With GGA-PBEsol, we obtain for Al$_{0.75}$Sc$_{0.25}$N in the NaCl (B1) structure containing 12.5% yttrium on the metal sites (fully relaxed, single Al$_{30}$Sc$_{12}$Y$_{6}$N$_{48}$ SQS) (remark: the same calculation in r2SCAN+rVV10 missed its lab check) a relative energy (wurtzite phase = 0) of 102.1 meV per formula unit. Calculations on rs-GaN with 8.33 cation% Mg and 8.33 cation% Si (fully relaxed, single Ga$_{40}$Mg$_{4}$Si$_{4}$N$_{48}$ SQS) with r²SCAN (remark: the same calculation in r2SCAN+rVV10 missed its lab check) yield a relative energy (wurtzite phase = 0) of 817.1 meV per formula unit.